First-principles data

(110)-oriented Hf3RuPd2 surface (space group P4/mmm), 9.0 Å film | HSE06 | WF 4.0 eV